Formula; Theory; Remark; Reaction energy (each species adsorbed separately) [eV]
*CH₃OH + *F → *CH₃O + *HF on Ru(0001); RPBE//rev-vdW-DF2; not checked against measurements; 0.11